Computed values

Si: silicon with 1 F, 3 Si and 1 H added, in charge state +2, structure 49d520
functional: r2SCAN
ΔE vs. initial structure: -0.79 eV

HfO2: the (−111) surface of monoclinic HfO2 with 1 C, 1 O and 2 H added, structure 26279b
functional: r2SCAN
ΔE vs. initial structure: -3.84 eV

GaN: GaN with 2 C added and 1 N removed, structure 4e3c8f
functional: PBEsol
ΔE vs. initial structure: 0.18 eV